DFT results

When Y4Rh3Si (Pmm2) is calculated with r²SCAN, the formation energy from the elements is -0.8 eV per atom. When C20H26FNO2 (P1) is calculated with r²SCAN+rVV10, the N 2p orbital occupancy per atom is 3.4, the DOS-weighted average of E − E_VBM over occupied N 2p states is -3.06 eV, the F 2p orbital occupancy per atom is 5.2 and the DOS-weighted average of E − E_VBM over occupied F 2p states is -5.13 eV. When Ba2PaAs3 (C2/m) is calculated with r²SCAN + SOC, the hole-band spin splitting is 0.00 meV, the spin-splitting coefficient α_VB is 0.00 eV Å, the conduction band spin-splitting energy is 0.00 meV and the conduction-band spin-splitting coefficient α is 0.00 eV Å. When Li2FeF5 (lithium iron fluoride) (Cmcm, no. 63) is calculated with r²SCAN+U, the formation energy from the elements is -2.9 eV per atom. We ran r²SCAN+rVV10 on C4H11GaN2S2 (P21/c, no. 14) and found that its Ga 4p orbital occupancy per atom is 1.5, its DOS-weighted average of E − E_VBM over occupied Ga 4p states is -4.86 eV, its C 2p orbital occupancy per atom is 2.8, its DOS-weighted average of E − E_VBM over occupied C 2p states is -5.87 eV, its S 3p orbital occupancy per atom is 4.8 and its DOS-weighted average of E − E_VBM over occupied S 3p states is -1.37 eV. We ran r²SCAN on the Y-Zn-In-Al compound Y4ZnInAl2 (R-3m, no. 166) and found that its ε_2^inter(3 eV) is 15 and its ε_2^inter(5 eV) is 4.4. When Y2ZnSnGe (yttrium zinc tin germanide) (Pmmn, no. 59) is calculated with r²SCAN, the formation energy from the elements is -0.7 eV per atom. We ran r²SCAN+rVV10 on PbEuI4 (lead europium iodide) (C2/m, no. 12) and found that its CB effective mass m_n* within the layers is 0.37 m_0, its m*_DOS (electrons) is 0.50 m_0, its effective DOS N_c (T = 300 K) is 8.8e+18 cm^-3, its energy of the next same-spin conduction band above the lowest conduction band is 0.51 eV, its energy offset to the CBM of the other spin channel is 0.02 eV and its hole mass is 28 m_0. We ran r²SCAN on LaY15O24 (lanthanum yttrium oxide) (C2, no. 5) and found that its principal EFG component V_zz at the La site is -15.4 ×10²¹ V/m², its La quadrupolar asymmetry parameter η_Q is 0.60, its La quadrupolar coupling magnitude is 76.6 MHz and its position of the highest-frequency peak in the lanthanum NQR spectrum is 15.8 MHz. We ran r²SCAN on SrPdO(AsO4) (C2/c) and found that its As–O nearest-neighbor distance is 1.68 angstrom, its Pd–O nearest-neighbor distance is 1.89 angstrom and its Sr–O nearest-neighbor distance is 2.58 angstrom. When the Mg-Ag compound Mg3Ag4 (I4/mmm, no. 139) is calculated with r²SCAN, the dip position in the reflection spectrum is 500 nm and the reflectance at the dip is 62 %. When CaCu2S2 (I41/amd) is calculated with r²SCAN, the slope of E_g versus pressure is -58.5 meV/GPa, the theoretical bandgap volume deformation potential α_V is 2.76 eV, the theoretical change in the smallest direct energy gap per unit volumetric strain is 2.76 eV and the bulk modulus B is 47.3 GPa. We ran r²SCAN on Cs6 O6 Po1 (R-3, no. 148) and found that its formation energy from the elements is -1.3 eV per atom. We ran r²SCAN on ScPtP (scandium platinum phosphide) (P-6m2, no. 187) and found that its formation energy from the elements is -1.3 eV per atom. When Rb2K2IrO4 (rubidium potassium iridium oxide) (C2/m, no. 12) is calculated with r²SCAN, the Ir–O nearest-neighbor distance is 1.92 angstrom, the K–O nearest-neighbor distance is 2.64 angstrom and the Rb–O nearest-neighbor distance is 2.85 angstrom. We ran r²SCAN+rVV10 on C6H6AgN3O4 (P21/c, no. 14) and found that its N 2p orbital occupancy per atom is 3.4, its DOS-weighted average of E − E_VBM over occupied N 2p states is -5.70 eV, its H 1s orbital occupancy per atom is 0.6 and its DOS-weighted average of E − E_VBM over occupied H 1s states is -6.66 eV. We ran r²SCAN on the Ti-Ir-Zn compound TiIr4Zn3 (I4/mmm, no. 139) and found that its Ir–Zn nearest-neighbor distance is 2.59 angstrom and its Ti–Ir nearest-neighbor distance is 2.63 angstrom. We ran r²SCAN on ordered Sc2Mg0.5Zn0.5Ir (R-3m, no. 166) and found that its bare conduction-electron plasma energy E_p is 3.48 eV, its smallest eigenvalue of the unscreened plasma frequency tensor is 3.39 eV, its lowest plasmon energy is 13.65 eV, its percentage of solar radiation absorbed by an opaque slab is 50 %, its daylight transmission at 10 nm thickness is 39 % and its hyperbolic window width is 0.00 eV. When C13H12ClNO2 (P-1, no. 2) is calculated with r²SCAN+rVV10, the elastic stiffness C44 is 4.0 GPa, the elastic stiffness C55 is 6.8 GPa, the elastic stiffness C66 is 5.9 GPa, the elastic stiffness C14 is -0.2 GPa, the elastic stiffness C15 is -3.0 GPa and the elastic stiffness C16 is 2.7 GPa. We ran r²SCAN on Ba4TiIr3O12 (barium titanium iridium oxide) (R-3m, no. 166) and found that its volume is 14 Å³/atom. When Sr4PbO6 (R-3c) is calculated with r²SCAN, the volume is 16 Å³/atom. We ran r²SCAN on ordered LaCu2In0.5Ga1.5 (P-4m2, no. 115) and found that its ρλ product along the least favorable axis is 18.8 ×10⁻¹⁶ Ω m². When the Ba-Ag-Zn compound BaAg7Zn5 (Imm2, no. 44) is calculated with r²SCAN, the ε_2^inter(3 eV) is 5.0 and the ε_2^inter(5 eV) is 4.7. We ran HSE on Cs1 F6 H1 Ir1 (P1, no. 1) and found that its theoretical lowest direct bandgap is 2.25 eV.